Computed values

r2SCAN meta-GGA predicts that W (tungsten) (Pm-3n) (A15 crystal, shear plane (001), shear direction [010], cell otherwise free to relax) has an ε⊥ (normal to the slip plane) at shear strain γ = 21% of 0.9 %, an ε⊥ (normal to the slip plane) at shear strain γ = 24.5% of 1.2 %, an ε⊥ (normal to the slip plane) at shear strain γ = 28% of 1.3 %, an ε⊥ (normal to the slip plane) at shear strain γ = 31.5% of 1.5 %, an ε⊥ (normal to the slip plane) at shear strain γ = 35% of 1.6 % and an ε⊥ (normal to the slip plane) at shear strain γ = 38.5% of 1.8 %.
r2SCAN meta-GGA predicts that Ti2AlN (P63/mmc) (MAX-phase structure, in shear on (10-10) along [-12-10], other stresses relaxed) has an ε⊥ (normal to the slip plane) at shear strain γ = 21% of 3.1 %, an ε⊥ (normal to the slip plane) at shear strain γ = 24.5% of 3.9 %, an ε⊥ (normal to the slip plane) at shear strain γ = 26.2% of 4.3 % and an ε⊥ (normal to the slip plane) at shear strain γ = 28% of 4.7 %.
r2SCAN meta-GGA predicts that TiAl (titanium aluminide) (P4/mmm) (CuAu-type (L1_0), balanced biaxial tension within (100), zero stress normal to the plane) (remark: run without spin, though a magnetic state lies lower at the highest stress) has an out-of-plane strain at 0.8% biaxial strain of -0.8 %, an out-of-plane strain at 2% biaxial strain of -2.1 %, an out-of-plane strain at 4% biaxial strain of -4.4 %, an out-of-plane strain at 6% biaxial strain of -6.6 %, an out-of-plane strain at 8% biaxial strain of -9.0 % and an out-of-plane strain at 9% biaxial strain of -10.3 %.
r2SCAN meta-GGA gives WC (tungsten carbide) (P-6m2) (WC prototype, fully relaxed shear in the (11-22)[-1-123] slip system) an ε⊥ (normal to the slip plane) at shear strain γ = 21% of 1.9 %, an ε⊥ (normal to the slip plane) at shear strain γ = 24.5% of 3.2 %, an ε⊥ (normal to the slip plane) at shear strain γ = 28% of 4.8 % and an ε⊥ (normal to the slip plane) at shear strain γ = 31.5% of 6.8 %.
r2SCAN meta-GGA gives Ru (Fm-3m) (under a constant hydrostatic pressure of 4 GPa, in shear on (111) along [11-2], other stresses relaxed, stress and strain counted from the hydrostatic state) (remark: past the first instability in r2SCAN) an ε⊥ (normal to the slip plane) at shear strain γ = 10.5% of 0.4 %, an ε⊥ (normal to the slip plane) at shear strain γ = 14% of 0.8 %, an ε⊥ (normal to the slip plane) at shear strain γ = 17.5% of 1.2 %, an ε⊥ (normal to the slip plane) at shear strain γ = 21% of 1.7 % and an ε⊥ (normal to the slip plane) at shear strain γ = 24.5% of 2.2 %.
GGA-PBEsol gives Co (cobalt) (P6₃/mmc) (under (0001)[1-100] shear, all other stress components relaxed) an ε⊥ (normal to the slip plane) at shear strain γ = 1.4% of 0.0 %, an ε⊥ (normal to the slip plane) at shear strain γ = 3.5% of 0.1 %, an ε⊥ (normal to the slip plane) at shear strain γ = 7% of 0.3 %, an ε⊥ (normal to the slip plane) at shear strain γ = 8.8% of 0.5 %, an ε⊥ (normal to the slip plane) at shear strain γ = 9.4% of 0.5 % and an ε⊥ (normal to the slip plane) at shear strain γ = 10.5% of 0.6 %.
r2SCAN meta-GGA predicts that Os (osmium) (P6₃/mmc) (under (0001)[1-100] shear, all other stress components relaxed) has an ε⊥ (normal to the slip plane) at shear strain γ = 1.4% of 0.0 %, an ε⊥ (normal to the slip plane) at shear strain γ = 3.5% of 0.1 %, an ε⊥ (normal to the slip plane) at shear strain γ = 7% of 0.5 %, an ε⊥ (normal to the slip plane) at shear strain γ = 10.5% of 1.0 %, an ε⊥ (normal to the slip plane) at shear strain γ = 12.2% of 1.3 % and an ε⊥ (normal to the slip plane) at shear strain γ = 14% of 1.6 %.
r2SCAN meta-GGA predicts that SiC (silicon carbide) (F-43m) (under (001)[100] shear, all other stress components relaxed) has an ε⊥ (normal to the slip plane) at shear strain γ = 1.4% of 0.0 %, an ε⊥ (normal to the slip plane) at shear strain γ = 3.5% of 0.1 %, an ε⊥ (normal to the slip plane) at shear strain γ = 7% of 0.5 %, an ε⊥ (normal to the slip plane) at shear strain γ = 10.5% of 1.2 %, an ε⊥ (normal to the slip plane) at shear strain γ = 14% of 2.0 % and an ε⊥ (normal to the slip plane) at shear strain γ = 17.5% of 3.1 %.